Calculated properties

When Ac<sub>2</sub>OC<sub>2</sub>N<sub>4</sub> (#15) is calculated with r2SCAN, the average volume of actinium atoms by Bader partitioning is 21.8 Å3, the average volume of carbon atoms by Bader partitioning is 6.2 Å3, the average volume of oxygen atoms by Bader partitioning is 14.0 Å3 and the average volume of nitrogen atoms by Bader partitioning is 16.8 Å3.
When C<sub>12</sub>H<sub>12</sub>N<sub>4</sub> (#15) is calculated with r2SCAN+rVV10, the average volume of carbon atoms by Bader partitioning is 10.4 Å3, the average volume of hydrogen atoms by Bader partitioning is 5.4 Å3 and the average volume of nitrogen atoms by Bader partitioning is 13.8 Å3.
When ScY<sub>3</sub>Sb<sub>4</sub> (#65) is calculated with r2SCAN+rVV10, the average volume of yttrium atoms by Bader partitioning is 16.7 Å3, the average volume of scandium atoms by Bader partitioning is 12.7 Å3 and the average volume of antimony atoms by Bader partitioning is 41.3 Å3.
When Ta3O7F (Cmmm) is calculated with r2SCAN, the average volume of tantalum atoms by Bader partitioning is 8.8 Å3, the average volume of oxygen atoms by Bader partitioning is 13.3 Å3 and the average volume of fluorine atoms by Bader partitioning is 12.8 Å3.
We ran r2SCAN on ordered Y<sub>3</sub>PTe<sub>0.5</sub>S<sub>1.5</sub> (#12) and found that its average volume of yttrium atoms by Bader partitioning is 15.6 Å3, its average volume of phosphorus atoms by Bader partitioning is 30.7 Å3, its average volume of tellurium atoms by Bader partitioning is 36.5 Å3 and its average volume of sulfur atoms by Bader partitioning is 28.6 Å3.
We ran r2SCAN on RhMg<sub>2</sub>Na<sub>3</sub>O<sub>6</sub> (#12) and found that its average volume of sodium atoms by Bader partitioning is 7.6 Å3, its average volume of magnesium atoms by Bader partitioning is 4.6 Å3, its average volume of rhodium atoms by Bader partitioning is 10.4 Å3 and its average volume of oxygen atoms by Bader partitioning is 14.1 Å3.
When Ni<sub>6</sub>V (#166) is calculated with r2SCAN, the average volume of vanadium atoms by Bader partitioning is 9.0 Å3 and the average volume of nickel atoms by Bader partitioning is 11.0 Å3.
We ran r2SCAN+rVV10 on KTlNbCl6 (P-31c) and found that its average volume of potassium atoms by Bader partitioning is 21.9 Å3, its average volume of thallium atoms by Bader partitioning is 33.4 Å3, its average volume of niobium atoms by Bader partitioning is 12.1 Å3 and its average volume of chlorine atoms by Bader partitioning is 32.8 Å3.
We ran r2SCAN on In<sub>2</sub>ZrSc<sub>4</sub> (#2) and found that its average volume of scandium atoms by Bader partitioning is 16.1 Å3, its average volume of zirconium atoms by Bader partitioning is 26.4 Å3 and its average volume of indium atoms by Bader partitioning is 36.3 Å3.
When In<sub>3</sub>Pt<sub>4</sub>MgBa<sub>2</sub> (#115) is calculated with r2SCAN, the average volume of barium atoms by Bader partitioning is 26.2 Å3, the average volume of magnesium atoms by Bader partitioning is 7.5 Å3, the average volume of platinum atoms by Bader partitioning is 30.5 Å3 and the average volume of indium atoms by Bader partitioning is 20.2 Å3.
We ran r2SCAN on ScAg<sub>6</sub>F<sub>12</sub> (#148) and found that its average volume of silver atoms by Bader partitioning is 17.5 Å3, its average volume of scandium atoms by Bader partitioning is 8.1 Å3 and its average volume of fluorine atoms by Bader partitioning is 13.8 Å3.
We ran r2SCAN on AlInCu (#129) and found that its average volume of copper atoms by Bader partitioning is 22.1 Å3, its average volume of indium atoms by Bader partitioning is 21.5 Å3 and its average volume of aluminum atoms by Bader partitioning is 10.7 Å3.